Relaxed structures from a DFT study of the aqueous cleavage of the Si-C bond of Si(OH)2F-CH3 (a cluster model of a low-k organosilicate) by water (helped by NH3); 3 further explicit waters

They can include metastable forms and fragments. Learned potentials proposed many of the starting structures.

The reactants' complex (1 C, 1 F, 16 H, 1 N, 6 O and 1 Si atoms, singlet), relaxed in B3LYP-D4 in a continuum of water:
26
pbc="F F F"
O -1.758 1.185 -0.37
Si -1.483 -0.4 -0.006
O -0.064 -0.661 0.677
F -1.493 -1.182 -1.458
C -2.955 -1.034 0.916
O 1.663 0.64 -2.768
N 1.406 1.478 1.265
O 1.971 -1.296 -0.886
O 0.485 2.522 -1.227
O 0.234 -2.439 2.639
H 0.449 3.382 -1.672
H 1.122 1.957 2.125
H -3.031 -0.55 1.903
H -3.889 -0.836 0.365
H -2.874 -2.121 1.076
H 1.778 -0.113 -2.129
H 1.058 0.306 -3.446
H 2.404 1.251 1.323
H 0.823 0.586 1.115
H 1.231 2.091 0.446
H 1.849 -2.197 -1.22
H 1.178 -1.12 -0.295
H -0.998 1.72 -0.707
H 0.92 1.894 -1.865
H -0.127 -3.274 2.308
H 0.1 -1.79 1.89

The products' complex (1 C, 1 F, 16 H, 1 N, 6 O and 1 Si atoms, singlet), relaxed in B3LYP-D4 in a continuum of water:
26
pbc="F F F"
O -0.075 -2.086 -1.703
Si 0.108 -0.488 -2.043
O 1.685 -0.091 -1.824
F -0.092 -0.497 -3.666
C 1.16 -0.016 1.859
O 2.279 2.353 -0.786
N -2.263 -0.405 0.75
O -0.937 0.479 -1.353
O -0.644 -2.801 0.913
O -0.361 2.862 -0.445
H -0.229 -2.347 -0.766
H 1.908 0.799 -1.447
H 0.539 -0.3 2.721
H 1.945 0.682 2.184
H 0.533 0.466 1.097
H 1.349 2.65 -0.606
H 2.686 2.256 0.089
H -3.255 -0.563 0.553
H -1.808 -1.304 0.992
H -2.179 0.244 1.538
H -0.612 1.963 -0.83
H -1.757 -0.006 -0.122
H -1 -3.698 1.012
H 0.112 -2.758 1.52
H 1.624 -0.914 1.428
H -0.715 3.517 -1.064

An intermediate (1 C, 1 F, 16 H, 1 N, 6 O and 1 Si atoms, singlet), relaxed in B3LYP-D4 in a continuum of water:
26
pbc="F F F"
O 0.586 0.67 -2.386
Si 1.321 0.814 -0.798
O 2.668 1.625 -1.405
F 2.143 0.868 0.867
C -0.131 1.762 -0.083
O 0.788 -0.096 2.946
N -1.561 -1.314 1.987
O -1.043 -2.078 -0.637
O 1.432 -0.881 -0.659
O -1.98 -0.158 -2.424
H 1.091 0.123 -3.005
H -1.782 -2.134 2.563
H 0.191 2.508 0.659
H -0.715 2.269 -0.865
H -0.81 1.064 0.433
H 0.598 0.646 3.54
H 1.298 0.299 2.197
H 3.325 1.819 -0.721
H -2.347 -0.657 2.036
H -0.695 -0.848 2.353
H -1.414 -1.611 0.985
H -1.518 -1.492 -1.271
H 1.892 -1.161 0.146
H -0.117 -1.735 -0.674
H -2.177 -0.482 -3.316
H -1.042 0.178 -2.47
